{"formula": "tetragonal MnCu₅Sb", "sg": "P4/mmm, No. 123", "xc": "HSE", "net spin moment [μ_B/atom]": 0.66}
{"formula": "monoclinic ruthenium(VIII) oxide (RuO₄)", "sg": "C2/c, No. 15", "case": "biaxial ε∥ = -3%, (100) plane", "xc": "HSE06+D3(BJ)", "CBM effective mass [m_0]": 2.09}
{"formula": "cinnabar-type mercuric selenide", "lab value": "HgSe (F-43m): refractive index 3.46 (at 589 nm)", "xc": "TASK", "strong-absorption onset (α = 10 μm⁻¹) [eV]": 2.672, "R(589 nm) [%]": 28.87, "index of refraction at 589 nm": 3.320, "extinction coefficient at 589 nm": 0.097, "index of refraction at 193 nm": 1.058, "extinction coefficient at 193 nm": 1.378}
{"formula": "orthorhombic In₃BP₄", "sg": "Amm2, No. 38", "xc": "HSEsol", "calculated E_gap [eV]": 0.67}
{"formula": "orthorhombic Cs₂GeClBr₃", "sg": "Immm, No. 71", "case": "-3% biaxial strain in (001), no Poisson relaxation", "xc": "vdW-DF-C09", "CBM effective mass [m_0]": 0.16}
{"formula": "monoclinic BaSbTe₂F", "sg": "C2/m, No. 12", "xc": "r2SCAN+D3(BJ)", "volume [Å^3/atom]": 31.1}
{"formula": "orthorhombic BaPb₃S₄", "sg": "Cmmm, No. 65", "xc": "r²SCAN", "remark": "doubtful", "hole effective mass mh* harmonically averaged over directions [m_0]": 0.184}
{"formula": "Ag5Au2", "sg": "I4/mmm", "xc": "HSE", "calculated E_gap [eV]": 0.00}